Calculated properties

ScNb₂O₆ (space group P2₁/c, #14)
functional: PBEsol+U
static εr: 32

Cu₂Ga₂SeS₃ (space group C2, #5), temperature: 900, bands: hse06, carriers: holes, doping: 19
functional: strained cells' levels (r2SCAN, without spin-orbit coupling)
valence-band deformation potential: 1.7 eV

Fe₄Co₅ (space group I4/mmm, #139)
functional: DFT (r2SCAN)
incompressibility: 197 GPa

HgGa2Se3 (space group C2/m), temperature: 300, grain: 20
functional: HSE06+D3
lattice thermal cond. κ_latt ∥ c (T = 300 K, HSE06, Boltzmann eq.): 1.50 W/mK

ZrGeSi (space group C2/c, #15)
functional: DFT (r2SCAN)
mean atomic volume: 17 Å3/atom

Sc2UO6 (space group P-31m)
functional: hybrid DFT (HSE06)
calculated E_gap: 3.3 eV

Mg2HgZnSe4 (space group I-42m)
functional: r2SCAN+rVV10
lattice thermal conductivity along the most conductive direction at room temperature (BTE, r2SCAN): 2.49 W/mK

CrSnAsO₆ (space group P4₂nm, #102)
functional: Boltzmann equation in the hybrid HSE06
remark: without scattering by spins
HSE06 Boltzmann-transport lattice thermal conductivity anisotropy (highest/lowest direction) at room temperature: 1.19
HSE06-BTE phonon thermal conductivity at room temperature, minimised over all directions: 27.69 W/mK
directionally averaged HSE06 κL at room temperature: 29.48 W/mK